Relaxed structures from a DFT study of interstitial O near the interface of HfO2/SiO2 on Si(110)

They can include metastable forms and reference structures, such as a clean host or a free molecule. Learned potentials proposed many of the starting structures, and made any amorphous part.

A periodic cell (H8Hf68O261Si244, charge -2), relaxed in HSE06:
581
Lattice="10.8885 11.549 0 -10.8885 11.549 0 -0.6497 0.8591 35.8661" pbc="T T T"
Si 2.397 5.88 0.127
Si -8.323 9.857 0.243
Si 2.411 17.401 0.195
Si -2.843 6 0.279
Si 1.144 7.922 0.31
Si -4.156 7.976 0.264
Si 6.731 7.971 0.268
Si 2.503 9.876 0.339
Si 7.901 10.048 0.346
Si -2.981 10.051 0.332
Si 1.179 19.455 0.316
Si -4.132 15.514 0.388
Si 6.77 15.522 0.381
Si -2.857 17.531 0.351
Si 1.12 3.958 0.507
Si -4.387 11.939 0.523
Si 6.495 11.942 0.531
Si -2.781 13.606 0.539
Si -8.285 13.703 0.455
Si 2.603 13.688 0.481
Si -9.618 11.777 0.586
Si 1.216 11.798 0.616
Si 8.108 13.605 0.553
Si 1.121 15.491 0.566
Si 3.908 5.977 2.071
Si 3.936 17.515 2.1
Si -5.568 7.908 2.188
Si 5.309 7.907 2.187
Si -6.993 9.795 2.228
Si -1.545 5.981 2.284
Si -0.172 7.92 2.288
Si 3.882 9.795 2.273
Si -1.56 9.862 2.272
Si -5.553 15.631 2.292
Si 5.362 15.624 2.301
Si -1.548 17.535 2.331
Si -0.163 19.473 2.288
Si -1.552 21.412 2.273
Si -1.429 2.105 2.436
Si -0.173 4.064 2.431
Si -5.711 11.76 2.4
Si 5.177 11.754 2.411
Si -6.959 13.734 2.378
Si -1.459 13.661 2.447
Si 3.94 13.733 2.393
Si -0.103 0.174 2.469
Si -0.139 11.737 2.492
Si -0.191 15.611 2.467
Si 2.592 5.997 4.112
Si 2.594 17.541 4.122
Si -2.876 5.997 4.216
Si -4.265 7.895 4.167
Si 1.183 7.896 4.214
Si 6.616 7.9 4.167
Si -8.314 9.795 4.204
Si -2.896 9.815 4.211
Si 2.566 9.795 4.235
Si 7.997 9.814 4.211
Si -4.253 11.74 4.243
Si 6.644 11.74 4.243
Si -4.239 15.633 4.24
Si 6.667 15.624 4.246
Si -2.885 17.552 4.246
Si 1.191 19.446 4.212
Si 1.211 4.097 4.301
Si -9.634 11.735 4.322
Si 1.249 11.739 4.328
Si -8.347 13.711 4.267
Si -2.919 13.681 4.273
Si 2.545 13.711 4.277
Si 7.993 13.672 4.266
Si 1.212 15.641 4.321
Si -1.528 5.99 6.143
Si 3.909 5.987 6.094
Si -5.606 7.892 6.099
Si 5.278 7.897 6.101
Si -6.95 9.814 6.131
Si -1.532 9.815 6.144
Si 5.282 11.752 6.149
Si -5.61 15.619 6.143
Si 5.286 15.614 6.144
Si 3.915 17.53 6.098
Si -1.531 21.362 6.144
Si -1.519 2.132 6.183
Si -0.163 4.071 6.213
Si -0.152 7.898 6.153
Si 3.935 9.819 6.151
Si -0.171 11.747 6.174
Si 10.721 11.743 6.167
Si -5.611 11.752 6.15
Si -6.956 13.689 6.154
Si -1.527 13.683 6.185
Si 3.935 13.688 6.163
Si -0.167 15.619 6.228
Si -1.528 17.54 6.161
Si -0.149 19.447 6.15
Si -2.901 5.986 8.044
Si -4.279 7.892 8.029
Si 6.606 7.893 8.029
Si -9.662 11.746 8.031
Si 1.223 11.749 8.04
Si 1.209 4.055 8.133
Si 2.576 5.971 8.064
Si 1.226 7.91 8.063
Si -8.305 9.825 8.066
Si -2.915 9.812 8.063
Si 2.581 9.829 8.081
Si 7.972 9.811 8.06
Si -4.259 11.755 8.069
Si 6.631 11.756 8.065
Si -8.317 13.683 8.068
Si -2.893 13.683 8.111
Si 2.573 13.684 8.078
Si 8 13.682 8.107
Si -4.255 15.604 8.065
Si 1.207 15.601 8.145
Si 6.637 15.603 8.067
Si -2.904 17.536 8.054
Si 2.575 17.517 8.063
Si 1.228 19.456 8.058
Si -1.474 6.001 9.902
Si -5.644 7.888 9.948
Si 5.242 7.89 9.948
Si -0.195 11.731 9.875
Si -1.479 17.548 9.911
Si -0.195 23.278 9.863
Si -1.485 2.126 10.012
Si 3.911 5.934 10.028
Si -0.139 7.923 9.967
Si -6.982 9.828 10.032
Si -1.54 9.82 9.974
Si 3.906 9.83 10.042
Si -5.623 11.755 9.982
Si 5.264 11.755 9.975
Si -6.999 13.688 10.015
Si -1.491 13.672 10.018
Si 3.89 13.688 10.024
Si -5.587 15.579 10.003
Si 5.302 15.582 10.004
Si 3.911 17.484 10.025
Si -0.143 19.469 9.959
Si -1.542 21.367 9.968
Si -0.163 4.075 10.06
Si -0.167 15.621 10.072
Si -9.772 11.732 11.744
Si -2.798 6.004 11.792
Si -4.186 7.881 11.769
Si 6.697 7.883 11.769
Si 1.117 11.729 11.758
Si 6.668 11.771 11.844
Si -8.529 13.717 11.833
Si 2.36 13.717 11.846
Si -4.04 15.57 11.799
Si 6.851 15.581 11.795
Si -2.813 17.548 11.792
Si 1.245 7.868 11.872
Si -2.859 9.826 11.936
Si 8.034 9.826 11.932
Si -4.229 11.768 11.864
Si 1.236 19.414 11.863
Si 2.541 5.938 11.982
Si -8.376 9.841 11.965
Si 2.519 9.845 11.98
Si -2.788 13.606 11.98
Si 8.094 13.614 11.966
Si 2.536 17.488 11.973
Si 1.022 4.068 12.114
Si 1.022 15.618 12.123
Si -5.526 15.644 13.518
Si 5.366 15.656 13.514
Si -5.754 11.979 13.613
Si 5.152 11.991 13.592
Si -7.066 13.89 13.579
Si 3.833 13.897 13.583
Si -5.508 8.003 13.663
Si 5.377 8.007 13.667
Si -6.803 9.91 13.745
Si -0.138 11.706 13.706
Si -0.148 23.289 13.682
Si -1.603 5.995 13.795
Si 4.068 6.003 13.793
Si -0.07 7.782 13.78
Si -1.402 9.678 13.836
Si 4.102 9.929 13.752
Si -1.623 17.537 13.791
Si 4.063 17.558 13.778
Si -0.091 19.318 13.763
Si -1.39 21.245 13.83
Si -1.701 1.903 14.098
Si -0.456 3.982 14.13
Si -1.672 13.444 14.108
Si -0.452 15.539 14.143
O -9.68 11.967 14.648
O 1.226 11.85 14.671
H 5.866 12.257 14.842
H -2.596 6.204 14.884
O -4.535 8.314 14.944
O 6.369 8.329 14.929
H -5.056 12.251 14.87
H -2.605 17.751 14.889
O -7.615 14.335 15.099
O 3.288 14.34 15.106
O 0.846 7.811 15.175
O -5.27 15.494 15.183
O 5.622 15.518 15.18
O 0.82 19.291 15.163
O 3.507 5.473 15.28
O -2.136 9.294 15.267
O 3.498 17.031 15.263
O -2.138 20.887 15.257
O -7.066 9.654 15.361
O 3.898 9.733 15.384
O -2.651 13.018 15.386
O 8.22 13.028 15.386
O 0.249 4.207 15.626
O 0.244 15.781 15.642
Si -6.793 15.572 15.832
Si 4.098 15.592 15.828
Si -3.617 9.208 15.923
Si 7.274 9.225 15.917
O -4.03 10.773 16.061
O 6.842 10.785 16.08
Si -9.65 11.544 16.195
Si 1.251 11.532 16.245
O 0.448 21.687 16.206
O 0.434 10.146 16.386
Si 0.885 20.166 16.51
Si 0.938 8.619 16.564
Si -3.271 12.109 16.609
Si 7.592 12.132 16.618
Si -7.488 9.887 16.884
Si 3.461 9.922 16.908
O -8.209 11.34 16.878
O 2.695 11.352 16.928
O -10.436 12.614 17.046
O 0.505 12.701 17.004
Si -0.126 4.478 17.166
O 2.438 8.681 17.164
Si -0.132 16.06 17.181
O 2.353 20.223 17.184
O -1.477 5.37 17.314
O -3.717 8.489 17.344
O 7.186 8.476 17.322
O -1.487 16.936 17.333
O -6.865 15.438 17.413
O 4.027 15.489 17.41
O -4.371 12.917 17.5
O 6.497 12.949 17.511
O -2.097 11.63 17.613
O 8.756 11.663 17.635
O -0.16 19.669 17.607
O -0.021 8.007 17.675
O -0.465 3.141 17.994
O 1.065 5.239 17.953
O -0.472 14.725 18.016
O 1.053 16.831 17.967
O -6.414 9.906 18.086
O 4.532 9.938 18.12
Si 0.439 1.885 18.413
Si 0.472 13.488 18.391
O -3.82 5.888 18.612
O -3.851 17.423 18.558
Si -2.231 5.754 18.67
Si -2.271 17.282 18.684
O -8.975 13.787 18.996
O 1.913 13.898 18.999
O -1.889 7.324 19.13
Si -4.386 13.32 19.08
Si 6.483 13.345 19.097
O -1.922 18.857 19.147
Hf -4.024 7.939 19.189
Si -0.391 7.995 19.229
Hf -4.054 19.451 19.153
Si -0.456 19.587 19.169
O -3.618 14.699 19.275
O 7.293 14.705 19.298
Hf -7.251 15.204 19.335
Hf 3.626 15.307 19.334
Hf -1.753 11.125 19.479
Hf 8.99 11.143 19.514
Si 1.256 5.521 19.56
O 4.769 7.891 19.628
O -0.107 12.565 19.62
Si 1.249 17.174 19.565
O -0.168 1.012 19.665
O -6.098 7.931 19.686
Si -6.654 9.5 19.661
Si 4.224 9.464 19.668
O -5.894 13.555 19.722
O 4.973 13.641 19.708
O 2.839 5.543 19.801
O 7.617 9.637 19.82
O 2.831 17.17 19.798
O -0.489 9.44 19.939
O -3.145 9.618 19.865
O -3.603 12.16 19.943
O 0.629 18.646 19.879
O -1.874 4.965 20.034
O 0.595 6.955 19.965
O 7.186 12.155 19.985
O -0.6 20.988 19.962
O 2.721 9.775 20.096
O -1.939 16.513 20.064
O -8.137 9.799 20.172
O 0.591 4.321 20.4
O 0.54 16.073 20.486
O -5.886 16.263 20.471
O 5.013 16.367 20.464
Hf -3.894 4.562 20.666
O -5.614 10.176 20.68
Hf -3.905 16.049 20.697
O 5.186 10.062 20.824
O -4.205 18.194 20.949
O -4.162 6.72 20.988
Hf -9.294 12.962 21.065
Hf 1.605 13.015 21.068
O -7.903 14.445 21.113
O 2.971 14.536 21.11
Hf 4.481 6.59 21.369
Hf 4.49 18.203 21.446
O -1.833 11.296 21.512
Hf -3.949 10.781 21.599
O 8.956 11.237 21.553
Hf 6.872 10.645 21.729
O 3.187 12.036 21.7
O -7.742 11.998 21.826
Hf -0.776 4.558 21.855
Hf 4.581 13.675 21.92
O 3.124 7.955 21.997
O -10.212 11.143 21.992
O 0.732 11.193 21.978
Hf -6.304 13.622 21.988
O -4.497 14.565 22.033
O 6.369 14.648 21.988
Hf -0.783 16.411 21.965
O -1.332 7.511 22.076
Hf 2.512 9.996 22.114
O -1.274 18.714 22.087
O 3.074 19.508 22.072
Hf -0.87 9.475 22.244
Hf -8.415 9.971 22.185
Hf -0.909 20.862 22.181
O -2.984 20.527 22.329
O -2.763 5.006 22.455
O -2.874 16.527 22.538
O -1.472 2.78 22.587
O -3.108 9.222 22.583
O -5.232 11.984 22.631
O 5.672 12.08 22.572
O -1.359 14.551 22.738
O 0.972 2.132 22.796
O 3.399 5.549 22.768
Hf -3.123 7.127 22.777
O 3.446 17.13 22.815
Hf -3.161 18.575 22.817
O 0.502 5.523 22.889
O 0.977 8.779 22.918
O 1.073 13.658 22.852
O 5.624 7.323 23.022
O 0.911 20.294 22.97
O -5.263 7.414 23.075
O 0.638 17.044 23.078
Hf 10.101 12.369 23.196
Hf -0.736 12.471 23.265
Hf 1.778 6.947 23.396
Hf 1.777 18.532 23.556
O 3.813 10.065 23.7
O -7.123 14.421 23.704
O 3.761 14.406 23.684
Hf -3.276 14.527 23.722
Hf 7.563 14.499 23.68
O -7.091 10.002 23.769
O -2.64 12.617 23.791
O -1.265 21.919 23.821
O -1.115 10.509 23.909
O 8.229 12.527 23.941
O 6.422 10.086 24.092
O 6.045 16.256 24.344
O -4.89 16.213 24.447
Hf 4.877 8.491 24.466
Hf 5.159 11.714 24.515
Hf 4.067 16.315 24.506
Hf -6.862 16.376 24.526
Hf -5.992 8.473 24.63
Hf -5.886 11.676 24.597
O -2.53 6.679 24.696
O 3.354 7.151 24.749
O -4.588 10.097 24.667
O 6.036 13.567 24.731
Hf -8.992 13.806 24.721
O -4.791 13.407 24.824
Hf 1.989 13.777 24.759
O -2.515 18.45 24.769
O 3.337 18.644 24.891
O -10.691 12.556 24.954
O 0.26 12.657 25.014
O 2.087 4.241 25.246
O -7.733 12.318 25.221
O 2.099 15.77 25.224
O 0.711 6.738 25.264
O 3.335 12.285 25.317
Hf 8.26 10.661 25.376
O -2.8 3.524 25.534
Hf -2.6 10.436 25.484
O 0.587 18.442 25.466
O -2.9 15.127 25.64
O -5.047 18.582 25.882
Hf -3.733 5.392 25.97
O -4.989 7.054 25.968
O -1.19 9.101 26.021
Hf -3.662 17.065 26.004
Hf -1.066 7.221 26.054
O 6.279 11.593 26.231
Hf -1.14 19.271 26.233
O -0.742 21.214 26.165
O 4.709 9.297 26.395
O -1.949 11.968 26.427
O 8.829 12.132 26.543
O 3.853 5.423 26.6
O -6.415 9.146 26.581
O -5.672 11.742 26.645
O 3.973 16.847 26.572
O 7.628 9.312 26.726
Hf 6.788 13.711 26.688
Hf -4.412 13.983 26.727
Hf 1.716 5.675 26.812
O -9.283 13.531 26.818
Hf 1.761 17.123 26.769
O 1.635 13.583 26.887
Hf -10.99 11.868 26.994
O -3.532 9.82 27.149
Hf -0.064 12.056 27.058
O 4.632 13.828 27.203
O -6.442 14.126 27.183
O -2.292 6.082 27.282
Hf 4.464 7.355 27.34
O 1.704 10.797 27.326
O 6.353 15.676 27.301
O -2.26 17.789 27.319
Hf -6.442 7.213 27.419
O -9.061 10.798 27.386
Hf -7.614 12.338 27.392
Hf 3.23 12.278 27.434
O -4.65 15.908 27.382
O 0.122 4.554 27.497
O 2.481 7.601 27.478
O 2.427 18.935 27.648
Hf 6.03 10.072 27.712
O 0.202 16.243 27.654
O -0.006 7.202 27.863
Hf -5.237 10.129 27.908
O -0.211 19.112 28.049
Hf 1.073 8.976 28.231
O 2.584 15.885 28.335
Hf 1.192 20.582 28.281
O -0.359 1.605 28.437
O 2.436 4.528 28.427
Hf 4.57 15.534 28.352
Hf -6.511 15.758 28.397
O -0.502 10.446 28.483
O 4.606 11.323 28.495
O -3.973 13.221 28.458
O -0.378 13.319 28.471
Hf 1.014 2.969 28.608
O 6.937 13.186 28.554
O -0.378 21.968 28.637
O 5.494 8.467 28.754
Hf 1.132 14.525 28.796
Hf -1.126 5.558 28.936
O -5.623 8.427 28.902
O 4.983 17.498 28.943
O -6.074 17.652 28.939
O -6.573 11.412 29.018
Hf -1.081 17.277 28.967
O -8.222 13.373 29.218
O 2.651 13.127 29.284
O 8.131 11.226 29.623
O -2.584 4.444 29.679
O -2.806 11.303 29.672
O -2.573 16.198 29.735
Si -1.354 10.626 29.859
Si -3.522 12.726 29.916
O 1.514 8.729 30.017
Si 7.258 12.576 29.995
Si -1.258 22.253 29.965
O 0.203 4.251 30.076
O 1.842 20.479 30.08
O 4.81 14.889 30.248
O 0.293 15.91 30.152
O -1.679 9.156 30.338
O -6.185 14.847 30.291
Hf 5.433 7.222 30.533
O -1.189 6.692 30.552
Hf -5.524 7.142 30.579
O 3.161 10.337 30.558
Hf 3.962 12.028 30.587
Hf -6.758 12.695 30.558
O -2.474 13.742 30.582
O -1.104 18.354 30.634
O -1.444 20.875 30.72
O 5.956 12.117 30.803
O -4.824 12.507 30.843
O 8.193 13.619 30.795
O -3.586 19.247 30.848
O -0.456 11.451 30.916
O -0.392 23.243 30.887
O -3.668 7.511 30.975
Si -2.721 3.663 31.086
Si -2.647 15.279 31.052
Si -2.109 7.856 31.161
Si -2.057 19.492 31.244
O 4.103 8.264 31.347
Si 2.57 8.869 31.34
O -6.827 8.355 31.401
Si 2.474 20.021 31.507
O 0.459 13.847 31.6
O -5.878 17.133 31.631
Si 0.107 3.971 31.69
Si 0.115 15.44 31.704
Si -5.618 15.579 31.679
Si 5.209 15.593 31.663
O 4.807 17.14 31.682
O 0.551 2.41 31.831
O -4.032 15.362 31.866
O 6.817 15.539 31.894
O 1.838 18.595 31.949
O 1.894 7.355 31.957
O -1.464 4.063 32.066
O -7.55 11.81 32.133
Si -0.187 12.44 32.148
O -1.439 15.628 32.097
Si -11.025 12.54 32.214
O 1.149 4.871 32.523
O 3.371 12.13 32.494
O -1.914 8.254 32.722
O -8.816 9.525 32.657
O 2.188 9.654 32.741
O 1.149 16.19 32.694
O -6.413 14.697 32.814
O 4.469 14.752 32.843
O -1.572 12.708 32.949
O -2.05 19.676 32.855
O 9.35 12.697 32.994
Si 1.383 6.404 33.088
Si -8.548 11.036 33.142
O -9.974 11.784 33.166
O 0.859 11.812 33.179
Si 1.337 17.729 33.198
Si 2.35 11.162 33.262
O -0.095 6.698 33.707
O -0.132 18.146 33.697
Si -1.287 7.685 34.071
Si -1.302 19.139 34.142
Si -6.507 14.64 34.435
Si 4.368 14.639 34.437
O 2.325 6.458 34.461
Si -1.916 12.729 34.514
Si 8.979 12.718 34.546
O 2.306 17.949 34.505
O -8.09 10.925 34.715
O -2.428 6.877 34.899
H -5.716 8.803 34.947
H 5.185 8.784 34.943
O 2.736 11.02 34.853
O -2.718 11.363 34.895
O 8.181 11.35 34.918
O -2.739 14.066 34.945
O -8.049 14.632 34.923
O -0.678 8.872 35.005
O -5.832 13.27 35.002
O 5.063 13.283 35.019
O 8.161 14.056 34.968
O 2.828 14.624 34.953
O -5.757 15.98 34.976
O 5.098 15.982 35.022
O -2.37 18.325 35.039
O -0.63 20.347 34.997
O -0.51 1.25 35.305
H -0.489 4.615 35.255
O -0.529 12.818 35.295
H -0.475 16.168 35.299
